{"compound": "CoHf₆Se₂", "space_group": "P31m, No. 157", "system": "point defect Br_Se, substitution level 1/6", "method": "vdW-DF3-opt1", "electronic density of states near the Fermi level (within about 0.4 eV) [states/eV per atom]": 0.657}
{"compound": "Pd3Se4", "space_group": "C2/m", "method": "SCAN+rVV10", "electronic density of states near the Fermi level (within about 0.4 eV) [states/eV per atom]": 0.386}
{"compound": "Ag₄BaMg₂Zn", "space_group": "R3̄m, No. 166", "system": "point defect Li_Ag (13-fold site), substitution level 1/16", "method": "HSE06", "electronic density of states near the Fermi level (within about 0.4 eV) [states/eV per atom]": 0.381}
{"compound": "BPt₂Rh", "space_group": "Pmmn, No. 59", "system": "neutral point defect v_Rh, cell size N_atoms = 32", "method": "rev-vdW-DF2", "electronic density of states near the Fermi level (within about 0.4 eV) [states/eV per atom]": 0.688}